Ni7Zn3 (No. 12), aluminum-on-nickel substitution (site 2 of 4), 7.14% Al by BEEF-vdW -> N(E) within ~0.4 eV of EF 0.953 states/eV per atom, spin polarization near the Fermi level -10.07 %, total magnetic moment per cell 1.093 μB, highest spin moment of any atom 0.147 μB